Simulation summary

NaOH (space group R3m) | DFT (PBEsol) | total-energy difference E − E_P21/m 42.58 meV per atom